Calculated properties

- Al6P2AsSb3 [P3m1]: AM05 calculated direct band gap 0.218 eV
- MgPbZn4Te6 [No. 156], in the MgHgZn4Te6 lattice: HSE06 hybrid DFT calculated direct band gap 1.544 eV